| Crystal | Symmetry | Case | Method | Remark | Result | lab value |
|---|---|---|---|---|---|---|
| ZrHf2N (10-13) | P6_3/mmc, No. 194 | - | r²SCAN | - | E_vac − E_F 3.98 eV | - |
| chalcopyrite MgSiAs2 | I-42d, No. 122 | - | Boltzmann equation in the hybrid HSE06 | - | ratio of coherences' conductivity κ_C to total lattice thermal conductivity at 300 K (Boltzmann equation, HSE06) 0.63 %; κ_L anisotropy (max/min) at 300 K from the HSE06 phonon BTE 1.00; phonon thermal conductivity κ_ph in the direction where it is lowest, from the Boltzmann equation with HSE06 at 300 K 19.94 W/(m K); mean fractional phonon linewidth ⟨Γ/ω⟩ at T = 300 K from HSE06 0.5 %; HSE06-BTE ⟨κ_l⟩ at 300 K 19.97 W/(m K) | - |
| Al2BeO4 | Pnma, No. 62 | - | r²SCAN | - | calculated direct band gap 7.35 eV | band gap 9.0 eV (approximate value) |
| Cd4Se3S | Pmn2_1, No. 31 | - | AMSET without the carriers' screening of phonons (r2SCAN's bands fitted to HSE06's, with spin-orbit coupling) | - | AMSET-calculated electron mobility μ_e at 900 K 78 cm²/Vs; maximum n-type power factor at 900 K (AMSET) 4.2 μW/(cm K²); n-type Seebeck coefficient S (10¹⁹ cm⁻³, 900 K, AMSET) -195 uV/K; peak dimensionless figure of merit for electron carriers at 900 K with an assumed phonon thermal conductivity κ_ph 0.30; electron mobility μ_e at 900 K along the second-highest-mobility axis (AMSET) 76 cm²/Vs; electron POP scattering rate at 900 K (undoped crystal) 136.6 per ps | - |
| Ti6ON (10-11) | P-31c, No. 163 | - | r²SCAN | - | E_vac − E_F 3.22 eV | - |
| NiYSb | F-43m, No. 216 | - | phonons at Γ and the response to a field (r2SCAN+rVV10) | - | AMSET input static dielectric constant ε_0 19.5; effective polar phonon energy 26 meV | - |
| Zn2BaSb2 (0 1 2) | Pnma, No. 62 | - | r²SCAN | - | surface formation energy 0.53 J m-2 | - |
| Ga4Y4O11 | P1, No. 1 | temperature: 300, grain: 20, mass of: Ga, mass: 27.0 | Boltzmann equation in r2SCAN, with Ga's mass set to 27 | - | relative coherence contribution to the lattice thermal conductivity at 300 K (BTE, r2SCAN, one element's mass changed) 22.92 %; relative weight of four-phonon processes in the scattering of heat-conducting phonons at 300 K after changing the mass of one atomic species (r2SCAN Boltzmann transport) 8.4 %; Λ_50 at 300 K (phonon BTE, r2SCAN, mass of one element changed) 26.5 nm; a-axis lattice thermal conductivity κ_lat at 300 K with mass substitution on one element (r2SCAN, phonon BTE) 3.37 W/(m K); b-axis lattice thermal conductivity at 300 K (BTE, r2SCAN) with the atomic mass of one element changed 3.15 W/(m K); phonon thermal conductivity in the c direction at 300 K from the BTE with r2SCAN force constants and one element assigned a different mass 3.58 W/(m K) | - |
| Zn2Ge2AsP3 | C2 | - | HSE | - | calculated bandgap 1.78 eV | - |
| WTiB2 | Amm2, No. 38 | pair: Ti W | PET-MAD, in a cluster expansion on structures that the potential relaxed and DFT didn't | not scaled to DFT | E_ord (MLIP-CE, scaled to DFT) 31 meV atom⁻¹ | - |
| TlSbO3 | R-3, No. 148 | - | PBEsol, with HSE06's band energies | - | hole weighted mobility μ_w (mobility × DOS mass^(3/2)) 19 cm²/Vs; μ_p in the basal plane of a uniaxial (tetragonal, trigonal or hexagonal) crystal 21 cm²/Vs | - |
| Sc5Ga2Sb | Cmcm | (001) surface | r2SCAN+rVV10 | - | E_vac − E_F 2.99 eV | - |
| TiTeS | P2_1/m, No. 11 | - | r2SCAN+D4, from the optical spectrum | - | intraband plasma energy ħω_p 1.72 eV | - |
| orthorhombic GeSe | - | - | HSE06, on the structure from r2SCAN+rVV10, of the electrons alone, at long wavelengths | - | Δn (HSE06) 0.200; HSE06 refractive index 3.500 | refractive index 4.25 (at 589 nm) |
| UZrIr6 | P4/mmm | - | r²SCAN | - | V/N 15.9 Å^3/atom | - |
| ZnCdSb2 (0 0 1) | P2_12_12_1, No. 19 | - | r2SCAN+rVV10 | - | surface formation energy 0.48 J m-2 | - |
| Zn16Cu7Zr6 | Fm-3m, No. 225 | - | r²SCAN | - | magnetic moment per atom 0.00 μB/atom | - |
| EuPb2I6 | P-31m, No. 162 | temperature: 300 | r2SCAN+rVV10 | - | Γ_4ph/Γ_total of heat-carrying phonons at 300 K (r2SCAN, BTE) 20.4 %; cutoff MFP giving half of the total lattice thermal conductivity at 300 K by the BTE with the r2SCAN meta-GGA 14.0 nm | - |
| Pb6S5 | C2/m | - | r2SCAN+rVV10 | - | density 7.78 g cm⁻³; E_compound − E_competing phases 100 meV atom⁻¹; crystal binding energy relative to isolated atoms 3.60 eV atom⁻¹; DOS at the Fermi level 0.05 per eV per atom | - |
| Ta2Bi4O11 | P-1, No. 2 | - | HSE | - | HSE06 lattice thermal conductivity in the a direction at 300 K from the phonon BTE 1.44 W/(m K); lattice thermal conductivity κ_b at 300 K from HSE06 BTE calculations 1.87 W/(m K); c-axis lattice thermal conductivity at 300 K from the Boltzmann transport equation with HSE06 1.27 W/(m K); phonon mean free path at which the normalized cumulative κ_L reaches 0.5 (BTE with HSE06, T = 300 K) 9.4 nm; average lattice thermal conductivity without isotope scattering at 300 K from the Boltzmann transport equation using HSE06 1.52 W/(m K); HSE06-BTE ratio of four-phonon to total scattering for heat-conducting modes at T = 300 K 14.3 % | - |
| ZnBeTe2 | P-4m2 | - | strained cells' levels (r2SCAN, without spin-orbit coupling) | - | conduction-band deformation potential 2.0 eV | - |
| Ag3AsSe4 (0 1 0) | Pmn2_1, No. 31 | - | r²SCAN | - | surface formation energy 0.14 J m-2 | - |
| Y4PtAl | F-43m | (511) surface | r²SCAN | - | surface formation energy 1.23 J m-2 | - |
| Ti3ZrAs4 | P3m1, No. 156 | - | r2SCAN with the coupling to phonons | - | γ (r2SCAN, with SOC correction if any) 10.32 mJ/(mol K²) | - |
| Zn2TeS | Cm, No. 8 | - | r2SCAN+rVV10 | - | a-axis lattice thermal conductivity at 300 K (r2SCAN, phonon BTE) 10.22 W/(m K); b-axis lattice thermal conductivity at 300 K from the Boltzmann transport equation with r2SCAN 12.46 W/(m K); c-axis phonon thermal conductivity κ_ph at T = 300 K (Boltzmann transport equation, r²SCAN meta-GGA) 10.62 W/(m K); cutoff MFP giving half of the total lattice thermal conductivity at 300 K by the BTE with the r2SCAN meta-GGA 154.6 nm; isotope-pure κ_ph at T = 300 K, averaged over directions (BTE, r2SCAN) 11.60 W/(m K); Γ_4ph/Γ_total of heat-carrying phonons at 300 K (r2SCAN, BTE) 16.0 % | - |
| Ag2CaGe2 (1 1 0) | I4/mmm, No. 139 | - | r²SCAN | - | E_vac − E_F 4.07 eV | - |
| InNaSi2O6 pyroxene | - | temperature: 300, mass of: Na, mass: 6.9 | Boltzmann equation in r2SCAN, with Na's mass set to 6.9 | - | relative coherence contribution to the lattice thermal conductivity at 300 K (BTE, r2SCAN, one element's mass changed) 7.49 %; relative weight of four-phonon processes in the scattering of heat-conducting phonons at 300 K after changing the mass of one atomic species (r2SCAN Boltzmann transport) 10.4 %; Λ_50 at 300 K (phonon BTE, r2SCAN, mass of one element changed) 35.0 nm; a-axis lattice thermal conductivity κ_lat at 300 K with mass substitution on one element (r2SCAN, phonon BTE) 5.63 W/(m K); b-axis lattice thermal conductivity at 300 K (BTE, r2SCAN) with the atomic mass of one element changed 5.06 W/(m K); phonon thermal conductivity in the c direction at 300 K from the BTE with r2SCAN force constants and one element assigned a different mass 8.66 W/(m K) | - |
| Ga3PtSc4 | Im-3m, No. 229 | - | r²SCAN | - | density 6.58 g cm⁻³; E_compound − E_competing phases 64 meV atom⁻¹; crystal binding energy relative to isolated atoms 4.58 eV atom⁻¹; DOS at the Fermi level 0.68 per eV per atom | - |
| TiO | P-62m, No. 189 | - | phonons alone in r2SCAN, at 300 K | - | conduction-electron mean free path at 300 K calculated with r2SCAN plus any correction for spin-orbit interaction 24.2 nm; ρ_ph(300 K) 24.87 μΩ cm | TiO (α-TiO (NaCl type), Fm-3m): resistivity 281 μΩ cm (298 K, high-temperature phase, quenched from 1100 C) |
| Bi2MnY6 | P-62m, No. 189 | - | r²SCAN | - | magnetic moment per atom 0.15 μB/atom | - |
| LaCoNiAs2 | I-4m2 | - | r2SCAN, at 300 K with vibrations | - | equilibrium volume at 300 K (r2SCAN + phonons) 17.85 Å^3/atom | - |
| Sc4CS2 (0 1 0) | Cmmm, No. 65 | - | r²SCAN | - | surface formation energy 0.98 J m-2 | - |